Simulation summary

InGaZnO4 (amorphous), O atom (bonded to 1 In, 1 Ga and 1 Zn; 3.92 Å from the defect) at interstitial H (charge -1; as H on metal; nearest metals Ga at 1.6 Å, Zn at 2.9 Å, Ga at 3.2 Å, In at 3.2 Å and Ga at 3.3 Å) by r²SCAN (remark: not checked against measurements; a learned potential made the glass; usually not the lowest form at this charge; without the cell's charged background, about 0.2 eV higher per unit of positive charge; with the core hole its sign may differ) -> initial-state chemical shift of the O 1s binding energy from its mean in the defect-free film -0.48 eV, O 1s binding energy shift in the initial-state approximation, relative to the same atom without the defect 0.01 eV